DFT results

Within DFT (PBEsol), a single adsorbed tantalum atom on (111)-oriented platinum strained 3% in biaxial tension is found to have an energy change on exchange with a surface atom of -1.666 eV.
Within r²SCAN+rVV10, a single Mn adatom on Cu(110) under 1.5% of biaxial compression is found to have an energy change on exchange with a surface atom of -0.081 eV.
Within r²SCAN+rVV10, a single Hf adatom on Au(111) (remark: the adatom is metastable, as it's lower once it enters or rearranges the surface) is found to have an energy change on exchange with a surface atom of -2.527 eV.